[optB86b-vdW] rhombohedral ScInO3 (scandium indium oxide) (space group R32, no. 155), biaxial ε∥ = +3%, (0001) plane: electron effective mass m* = 0.34 m₀
[revPBE] monoclinic GeSi2N4 (space group Cc, no. 9), uniaxial strain ∥ [001]: -3%: calculated energy gap = 3.45 eV